Calculated properties

Crystal	Space group	Theory	Remark	Calculated k-mesh bandgap (can be wider than the actual bandgap, values under 0.1 eV given as 0) [eV]
Ag4CoO3	Cc	r2SCAN	-	0.00
CsCrF4	P-62m	r2SCAN	-	1.99
Cr2Co4Ta2Si7	I4/mmm	PBE	-	0.00
Ag2ZnNiF7	Imma	r2SCAN	-	0.23
Na2CdVF7	Imma	PBE+U	-	2.46
Y8NiIn3	P6_3mc	PBE	-	0.00
CaNi2SiO6	Cc	r2SCAN	-	0.54
Gd4Ni3C5	C2/m	PBE+U	-	0.00
CaMn2Al9	P6/mmm	PBE	-	0.00
MnCr2As2O10	Fddd	r2SCAN	-	0.00
LiTmMnO4	P4/nmm	PBE+U	4f levels left out	0.27
FeMn2Pb2O8	P2_1/m	r2SCAN	-	0.27
Gd3Ag4Pb4	C2/m	PBE+U	-	0.00
Ba2CoO3	C2/c	r2SCAN	-	1.50
NaFeF3	Cmcm	r2SCAN	-	1.28
Zn4FeGaO7	P6_3/mmc	r2SCAN	-	1.16
Sr2YFe3O8	P4/mmm	PBE+U	-	1.53
Fe6PtO8	C2/m	PBE+U	-	1.40
CrMnFe2O6	P2_1/m	r2SCAN	-	0.00
Na3Mn2Ag2O6	P-31m	PBE+U	-	0.00
Li2MnCd2Si3	Pn-3m	PBE	-	0.00
V5FeO9F3	Amm2	PBE+U	-	0.00
ordered Cs0.5Na3.5FeO3	C2/m	PBE+U	-	1.23
CsCrGeO4	Pna2_1	r2SCAN	-	0.96